Calculated properties

r²SCAN+rVV10 run on Bi₂PbTe₂ in P3̄m1 finished: net moment = 0.00 μB per atom
HSE06 hybrid DFT run on Sr2MgWO6 in I4/m finished: net moment = 0.00 μB per atom
r2SCAN meta-GGA run on Sn₁₂Be₄Pd₁₃Hf₁₃ in R3 finished: net moment = 0.00 μB per atom
r²SCAN+rVV10 run on LaAu2 in Imma finished: net moment = 0.00 μB per atom
r2SCAN meta-GGA run on SrMg8Pt in P4/m finished: net moment = 0.00 μB per atom
r2SCAN meta-GGA run on O3-CoNaO₂ finished: net moment = 0.00 μB per atom
r2SCAN meta-GGA run on Co₂NbLi in I4/mmm finished: net moment = 0.00 μB per atom
GGA-PBE run on Os₂CaSi₂ in I4/mmm finished: net moment = 0.00 μB per atom
r2SCAN meta-GGA run on AuLiC₂ in P6̄m2 finished: net moment = 0.00 μB per atom
r2SCAN meta-GGA run on RbCuTeS3 in P21/m finished: net moment = 0.00 μB per atom
HSE06 hybrid DFT run on GaTlF₄ in C2/c finished: net moment = 0.00 μB per atom
r²SCAN+rVV10 run on SbTe₂ in P3̄m1 finished: net moment = 0.00 μB per atom
HSE06+D3 run on LaSI in R3̄m finished: net moment = 0.00 μB per atom
GGA-PBEsol run on TiBa₂O₄ in C2/m finished: net moment = 0.00 μB per atom
r²SCAN+rVV10 run on ThBiSe in P4/nmm finished: net moment = 0.00 μB per atom
r2SCAN meta-GGA run on GaK₃P₂ in Ibam finished: net moment = 0.00 μB per atom
r2SCAN meta-GGA run on OsCs₂O₄ in P2₁/c finished: net moment = 0.00 μB per atom
r2SCAN meta-GGA run on Ti2NbW3O7 in P4mm (remark: the magnetic order is undecided) finished: net moment = 0.04 μB per atom
r2SCAN meta-GGA run on Mg₄B₆O₁₃ in I4̄3m finished: net moment = 0.00 μB per atom
r2SCAN meta-GGA run on TiAc₂Ge₂O₉ in I222 finished: net moment = 0.00 μB per atom
r2SCAN meta-GGA run on Heusler PbPd₂Ho (remark: 4f moments left out) finished: net moment = 0.00 μB per atom
r²SCAN+D4 run on LiBiTe2 in Fdd2 finished: net moment = 0.00 μB per atom
r2SCAN meta-GGA run on PtNa₂K₂H₆ in R3̄m finished: net moment = 0.00 μB per atom
r2SCAN meta-GGA run on half-Heusler SnPdZr finished: net moment = 0.00 μB per atom